{"compound": "4H-SiC", "system": "Rh replacing Si, Si_h site, net magnetic moment 2 μB when the charge is -1 and 3 μB when it is -2", "method": "DD-r2SCAN", "remark": "such values missed their lab check", "Franck–Condon relaxation energy in charge state -1 after a vertical transition from charge state -2 [eV]": 0.31, "Huang–Rhys factor for lattice relaxation after the charge-state change -2 → -1, evaluated in charge state -1": 3.8, "effective vibrational energy ħΩ of the charge -1 state along the -1/-2 configuration coordinate [meV]": 72, "Franck–Condon relaxation energy in charge state -2 after a vertical transition from charge state -1 [eV]": 0.32, "Huang–Rhys factor for lattice relaxation after the charge-state change -1 → -2, evaluated in charge state -2": 3.9, "effective vibrational energy ħΩ of the charge -2 state along the -1/-2 configuration coordinate [meV]": 73}
{"compound": "low quartz (SiO2)", "system": "C at an interstitial site, M_tot = 1 μ_B at q = -1, M_tot = 0 μ_B at q = -2", "method": "DD-r2SCAN", "remark": "such values missed their lab check", "Franck–Condon relaxation energy in charge state -1 after a vertical transition from charge state -2 [eV]": 1.40, "Huang–Rhys factor for lattice relaxation after the charge-state change -2 → -1, evaluated in charge state -1": 25, "effective vibrational energy ħΩ of the charge -1 state along the -1/-2 configuration coordinate [meV]": 48, "Franck–Condon relaxation energy in charge state -2 after a vertical transition from charge state -1 [eV]": 1.44, "Huang–Rhys factor for lattice relaxation after the charge-state change -1 → -2, evaluated in charge state -2": 24, "effective vibrational energy ħΩ of the charge -2 state along the -1/-2 configuration coordinate [meV]": 53}
{"compound": "gaseous Fe(dmbd)(CO)2", "system": "name: dicarbonyl(2,3-dimethylbutadiene)iron", "method": "ωB97M-V//ωB97X-D3(BJ)", "remark": "a ground state's spin is unsure", "weight of Fe-centered 3d orbitals in the vertical-ionization hole orbital [%]": 84, "weight of C-centered 2p orbitals in the vertical-ionization hole orbital [%]": 9, "weight of O-centered 2p orbitals in the vertical-ionization hole orbital [%]": 5, "root-mean-square radius of the orbital emptied on vertical ionisation [Å]": 1.2}
{"compound": "gas-phase electron-impact dissociative ionization Mo(CO)2(NO) + e⁻ → CO⁺ + Mo(CO)(NO) + 2e⁻", "method": "B2GP-PLYP-D3(BJ)//ωB97X-D3(BJ)", "remark": "not checked against measurements; spin-contaminated; a ground state's spin is unsure", "thermodynamic threshold energy at 0 K [eV]": 15.92}
{"compound": "junction of face-centered cubic copper (111) and hexagonal close-packed ruthenium (0001)", "system": "lowest-energy of 3 small configurations, bottom to top, 13:12 surface-cell matching, strain up to 1.4%, close-packed rows rotated 16° between crystals, ~50% of atoms randomly swapped between the two interface planes", "method": "DFT (r2SCAN)", "remark": "this method missed its lab check; the mixing is imposed, and needn't be stable", "work of adhesion (W_adh) between the lower copper and upper ruthenium slabs, including the energy to unmix the interface [J m⁻²]": 2.51}
{"compound": "reaction ScCp3* + H* → ScCp2* + CpH* on Al/Sc-terminated Al3Sc(111)", "method": "harmonic transition-state theory on rev-vdW-DF2", "remark": "this method missed its lab check on barriers; only an estimate, as no saddle converged", "common logarithm of the rate constant of the forward reaction in s⁻¹ per site, at 200 °C and unit coverages": -6.4, "common logarithm of the rate constant of the forward reaction in s⁻¹ per site, at 300 °C and unit coverages": -3.1, "common logarithm of the rate constant of the forward reaction in s⁻¹ per site, at 400 °C and unit coverages": -0.7, "log10(k_rev/s⁻¹) at 300 °C, per site at unit coverages": -2.1}
{"compound": "Cl-covered Si(001)-2×1", "system": "reaction SiH3(g) + Cl* → SiH3Cl(g) (abstraction by a radical) at a surface Ge atom next to Si, 2.36 nm² surface cell", "method": "RPBE//r2SCAN+rVV10", "remark": "not checked against measurements", "reaction energy from separated reactants to separated products [eV]": -1.23, "ΔE_rxn from the separated reactants to the adsorbed products, prior to desorption [eV]": -1.12, "desorption energy E_des (gaseous product) [eV]": -0.11}
{"compound": "fourth transition state in the aqueous cleavage of the Si-N bond of Si(OH)-NH at a corner of the cage Si4(NH)6, whose other corners bear H (a cluster model of silicon nitride) by water (helped by H3PO4)", "system": "3 further explicit waters, etchant at 1 mol/L, associative path; at this point: 2 H transfers", "method": "ωB97M-V/SMD//B3LYP-D4", "Si-N Wiberg bond order (bond to the leaving group)": 0.40, "charge of the central Si in Knizia's intrinsic atomic orbital scheme [e]": 1.73, "IAO partial charge of the leaving nitrogen atom [e]": -0.94}